Computed values

1. bare Ru(0001) compared with AlN(0001) (0.75 ML NH2 and 0.25 ML NH3 on the top-layer Al sites), initial uptake of bis(ethylcyclopentadienyl)ruthenium after the inhibitor acetylacetone (enol) (100 Pa; a layer with a one-molecule gap in each cell wherever it stays), p_precursor = 10 Pa: transition-state theory on r²SCAN+rVV10 (no better than guessing on published processes) (remark: this method missed its lab check on sticking probabilities; first steps on ideal surfaces, not a film's selectivity; this approach missed its lab check on selectivity; uptake on AlN may be too low; uptake on Ru(0001) may be too high) log10[uptake rate on Ru(0001) / uptake rate on AlN] at 150 °C 36.6, log10[uptake rate on Ru(0001) / uptake rate on AlN] at 250 °C 30.4, log10[uptake rate on Ru(0001) / uptake rate on AlN] at 350 °C 25.9